With OFR2, we obtain for Pb substituting for Ge in hexagonal-diamond Ge (P63/mmc) (1 in 48) a calculated HOMO-LUMO energy gap ΔEHL of 0.000 eV.
With r²SCAN, we obtain for a neutral O vacancy (next to 1 Fe) in Sr2FeO3F (I4mm) (28-atom cell) a calculated HOMO-LUMO energy gap ΔEHL of 0.255 eV.
Calculations on Si substituting for Sb in tetradymite-type Sb2SeTe2 (R-3m, no. 166) (1 in 14) with r2SCAN+D3(BJ) yield a calculated HOMO-LUMO energy gap ΔEHL of 0.000 eV.
Calculations on Hf substituting for vanadium in VMnCuO4 (Cmcm, no. 63) (1 in 4) with GGA-PBEsol (remark: not the ground state) yield a calculated HOMO-LUMO energy gap ΔEHL of 0.000 eV and a calculated widest gap in the density of states around EF of 0.555 eV.
Calculations on CoIn2O4 (cobalt indate) (Fd-3m, no. 227) with HSE yield a calculated HOMO-LUMO energy gap ΔEHL of 2.138 eV and a maximum local spin moment of 2.657 Bohr magnetons.
With DFT-LDA, we obtain for As substituting for Te (next to 1 Cd and 3 Hg) in Cd2HgZnTe4 (R3m) (1 in 16) a calculated HOMO-LUMO energy gap ΔEHL of 0.000 eV.
Calculations on Si6C5Ge (C222) with GGA-PBEsol yield a calculated HOMO-LUMO energy gap ΔEHL of 0.035 eV.
With HSE, we obtain for Si substituting for Ga in ScGaAl2N4 (Cmmm) (1 in 4) a calculated HOMO-LUMO energy gap ΔEHL of 0.000 eV.
Calculations on K2PdF4 (potassium tetrafluoropalladate(II)) (P4/mmm, no. 123) with HSE yield a calculated HOMO-LUMO energy gap ΔEHL of 3.521 eV.
Calculations on Lu substituting for Hf (site 3 of 4) in ordered HfS0.25Se0.75Te (Pm, no. 6) (1 in 8) with optB88-vdW yield a calculated HOMO-LUMO energy gap ΔEHL of 0.000 eV.
Calculations on a neutral vacant O site (next to 3 Mg and 3 Ni) in NiMg2O3 (P-3m1, no. 164) (54-atom cell) with HSE yield a calculated HOMO-LUMO energy gap ΔEHL of 1.619 eV, a net spin magnetisation per cell of 18 Bohr magnetons and a maximum local spin moment of 1.731 Bohr magnetons.
With HSE06+D3(BJ), we obtain for Sn substituting for Se (site 1 of 2) in ε-indium monoselenide (P-6m2, no. 187) (1 in 16) a calculated HOMO-LUMO energy gap ΔEHL of 0.000 eV.
With r²SCAN, we obtain for O substituting for N (site 1 of 2) in InTi4N3 (P6_3/mmc, no. 194) (16.7% O) a calculated HOMO-LUMO energy gap ΔEHL of 0.000 eV.
Calculations on Cd substituting for Ga (site 1 of 2) in In3Ga2AlN6 (R3) (1 in 4) with HSE yield a calculated HOMO-LUMO energy gap ΔEHL of 0.000 eV.
Calculations on InAlB4N6 (P3m1) with SG4 yield a calculated HOMO-LUMO energy gap ΔEHL of 0.078 eV.
With DFT-LDA, we obtain for B substituting for Si in ordered Si0.5Ge0.25Sn0.25 (Fmm2, no. 42) (1 in 16) a calculated HOMO-LUMO energy gap ΔEHL of 0.000 eV.